Computed values

crystal	space group	theory	shear modulus [GPa]	elastic modulus (E) [GPa]
monoclinic Cu3GeO4	C2/m, No. 12	r²SCAN	49	131
orthorhombic Bi13Ta3H4	Pmma, No. 51	r²SCAN	12	33
rhombohedral Bi8AuPd3	R-3, No. 148	r2SCAN+rVV10	18	51
monoclinic InCsP	C2/m, No. 12	r²SCAN	18	44
La3AlO6	Cmc21	r²SCAN	49	130
hexagonal BeTiGe	P63/mmc, No. 194	GGA-PBEsol	100	241
Cs2ZrTe3	P21/c	r²SCAN	4	12
triclinic Co11Ca2O22	P-1, No. 2	r2SCAN+U	45	108
rhombohedral Mg4GeS5	R-3m, No. 166	r²SCAN	53	129
Cd3Ni2InO6	C2/m	r²SCAN	57	154
hexagonal AuLaO2	P63/mmc, No. 194	r²SCAN	18.3	51.9
orthorhombic Sn2HfS4	Pnma, No. 62	r2SCAN+rVV10	23	57
Al5CuS8 thiospinel	-	r²SCAN	51	130
rhombohedral BiTlTe2	R-3m, No. 166	r2SCAN+rVV10	20	51
tetragonal Ga2InP3	I-4m2, No. 119	r2SCAN+rVV10	47	119
monoclinic IrRhSb2S2	P21, No. 4	r²SCAN	89	220
triclinic VTaCu2Ag2Cs2Te8	P1, No. 1	r2SCAN+rVV10	8	22
rhombohedral IrOs3HoP12	R-3, No. 148	r²SCAN	130	318
orthorhombic CoFeB2	Pmn21, No. 31	r²SCAN	145	368
tetragonal TiSiTe	P4/nmm, No. 129	r2SCAN+D4	39	93
Pd2Au3	C2/m	GGA-PBEsol	49	136
monoclinic Al2Mg4Te7	P21, No. 4	r²SCAN	14	36
triclinic FeGeO3	P-1, No. 2	r2SCAN+U	49	132
orthorhombic Cd3HgSe4	Pmn21, No. 31	r2SCAN+rVV10	14	37